According to r²SCAN, BaPtAu3 [P6_3/mmc, hexagonal] (remark: metallic, and in good metals electrons carry most of the heat) has a Pugh ratio (K/G) of 4.81, a longitudinal speed of sound of 3.00 km s⁻¹, a transverse sound velocity of 1.21 km s⁻¹, an average sound velocity of 1.37 km s⁻¹, a θD of 143 K and a κ_min of 0.37 W/mK.

According to r2SCAN+rVV10, La3N2Cl3 [Cmcm, orthorhombic] has a mean atoms-in-molecules (AIM) charge on La of 1.90 e, a mean atoms-in-molecules (AIM) charge on N of -1.66 e and a mean atoms-in-molecules (AIM) charge on Cl of -0.79 e.